Task: estimate the r²SCAN+D3(BJ) result for GeHf₂S₄Se₂ in Cm, #8.
Answer: minimum distance from S to its nearest neighbors 2.272 angstrom